DFT results

YSc2AlN4 (R3m)
functional: r2SCAN+SOC
harmonic mean of the directional hole effective masses: 0.420 mₑ

tetragonal lithium thiophosphate (Li3PS4) (I-42m, #121)
functional: RPBE+D3
harmonic mean of the directional hole effective masses: 1.303 mₑ

hexagonal aluminum nitride (AlN) (P63/mmc, #194)
functional: DFT-PBE
harmonic mean of the directional hole effective masses: 0.660 mₑ

cubic rubidium lead iodide (Pm-3m, #221), lattice fixed to that of CsPbI3
functional: WC
harmonic mean of the directional hole effective masses: 0.135 mₑ

trigonal Sn3TiS4Se4 (P3m1, #156)
functional: PBE+D3(BJ)
remark: doubtful: the gap is so narrow that the bands may be inverted
harmonic mean of the directional hole effective masses: 0.194 mₑ

monoclinic Sc2AlGa3N6 (P2/m, #10)
functional: DFT-PBEsol
remark: doubtful
harmonic mean of the directional hole effective masses: 0.601 mₑ

CdZnCl4, sheet, in-plane ε_xx = ε_yy = +1.2%
functional: DFT-PBE
remark: doubtful
harmonic mean of the directional hole effective masses: 1.391 mₑ

GeSi7C8 (P3m1), +1% uniaxial strain along [0001]
functional: GFN1-xTB (tight binding)
harmonic mean of the directional hole effective masses: 0.980 mₑ
strain energy: 1.450 meV per atom
σ (uniaxial, tension positive): 4.060 GPa

monoclinic HfO2 (P21/c), -1.5% biaxial strain in the (100) plane, other dimensions held
functional: DFT-PBEsol
remark: doubtful
harmonic mean of the directional hole effective masses: 2.748 mₑ

CuPt-ordered InGaP2 (R3m), +1.5% uniaxial strain along [0001]
functional: PW91
harmonic mean of the directional hole effective masses: 0.121 mₑ
strain energy: 2.020 meV per atom
σ (uniaxial, tension positive): 1.836 GPa

trigonal Al3PAs2 (P3m1, #156)
functional: revPBE
harmonic mean of the directional hole effective masses: 0.281 mₑ

orthorhombic PbAs2S4 (Pnma, #62), at a pressure of 1.5 GPa
functional: mBJ
harmonic mean of the directional hole effective masses: 0.885 mₑ

trigonal ScAl2BAs4 (P3m1, #156)
functional: DFT-PBEsol
harmonic mean of the directional hole effective masses: 0.366 mₑ

monoclinic MgZn3O4 (Cc, #9), -3% (001) biaxial strain
functional: DFT-r2SCAN
harmonic mean of the directional hole effective masses: 0.807 mₑ
strain energy: 12.23 meV per atom
mean in-plane stress σ_∥ (positive = tensile): -5.261 GPa

monoclinic KO3Cl (P21/m, #11)
functional: PBEsol+D3(BJ)
harmonic mean of the directional hole effective masses: 5.953 mₑ

monoclinic HfGe2SiO8 (Pm, #6)
functional: DFT-PBEsol
harmonic mean of the directional hole effective masses: 1.513 mₑ